DFT results

BaCa(CO3)2 (space group P321) by r2SCAN -> 1D u_rms(Ba) at 0 K 0.037 angstrom, 1D u_rms(Ca) at 0 K 0.049 angstrom, 1D u_rms(C) at 0 K 0.053 angstrom, 1D u_rms(O) at 0 K 0.065 angstrom
CaAgP (space group P-62m) by r2SCAN -> 1D u_rms(Ca) at 0 K 0.050 angstrom, 1D u_rms(Ag) at 0 K 0.045 angstrom, 1D u_rms(P) at 0 K 0.051 angstrom
Mg2ZnAs2 (space group P3m1) by r2SCAN -> 1D u_rms(Mg) at 0 K 0.064 angstrom, 1D u_rms(Zn) at 0 K 0.050 angstrom, 1D u_rms(As) at 0 K 0.043 angstrom
K2Cd2OSe2 (space group C2/m) by r2SCAN+rVV10 -> 1D u_rms(K) at 0 K 0.065 angstrom, 1D u_rms(Cd) at 0 K 0.044 angstrom, 1D u_rms(O) at 0 K 0.074 angstrom, 1D u_rms(Se) at 0 K 0.047 angstrom
Ca2Bi2O2S3 (space group C2/m) by r2SCAN -> 1D u_rms(Ca) at 0 K 0.051 angstrom, 1D u_rms(Bi) at 0 K 0.034 angstrom, 1D u_rms(O) at 0 K 0.059 angstrom, 1D u_rms(S) at 0 K 0.060 angstrom
alpha-MnAs (space group P63/mmc) by r2SCAN -> 1D u_rms(Mn) at 0 K 0.045 angstrom, 1D u_rms(As) at 0 K 0.042 angstrom
Hf6N (space group P-31m) by r2SCAN -> 1D u_rms(Hf) at 0 K 0.030 angstrom, 1D u_rms(N) at 0 K 0.052 angstrom
Ti4TaC5 (space group I4/m) by r2SCAN -> 1D u_rms(Ti) at 0 K 0.036 angstrom, 1D u_rms(Ta) at 0 K 0.025 angstrom, 1D u_rms(C) at 0 K 0.050 angstrom
calcium titanium oxide (CaTiO3) (space group P2_1/c) by r2SCAN -> 1D u_rms(Ca) at 0 K 0.049 angstrom, 1D u_rms(Ti) at 0 K 0.039 angstrom, 1D u_rms(O) at 0 K 0.058 angstrom
BaTaF7 (space group Pa-3) by r2SCAN -> 1D u_rms(Ba) at 0 K 0.040 angstrom, 1D u_rms(Ta) at 0 K 0.031 angstrom, 1D u_rms(F) at 0 K 0.064 angstrom
ZrTaVO6 (space group P4_2nm) by r2SCAN+U -> 1D u_rms(Zr) at 0 K 0.035 angstrom, 1D u_rms(Ta) at 0 K 0.028 angstrom, 1D u_rms(V) at 0 K 0.037 angstrom, 1D u_rms(O) at 0 K 0.055 angstrom
Lu2Cu2O5 (space group Pna2_1) by r2SCAN -> 1D u_rms(Lu) at 0 K 0.030 angstrom, 1D u_rms(Cu) at 0 K 0.041 angstrom, 1D u_rms(O) at 0 K 0.054 angstrom
CaTm2S4 (space group Pnma) by r2SCAN -> 1D u_rms(Ca) at 0 K 0.052 angstrom, 1D u_rms(Tm) at 0 K 0.034 angstrom, 1D u_rms(S) at 0 K 0.050 angstrom
Cs4Ni3F10 (space group Cmce) by r2SCAN+U -> 1D u_rms(Cs) at 0 K 0.046 angstrom, 1D u_rms(Ni) at 0 K 0.043 angstrom, 1D u_rms(F) at 0 K 0.068 angstrom
BaCaPb (space group Pnma) by r2SCAN -> 1D u_rms(Ba) at 0 K 0.046 angstrom, 1D u_rms(Ca) at 0 K 0.057 angstrom, 1D u_rms(Pb) at 0 K 0.038 angstrom
trigonal trimagnesium diarsenide by r2SCAN -> 1D u_rms(Mg) at 0 K 0.063 angstrom, 1D u_rms(As) at 0 K 0.044 angstrom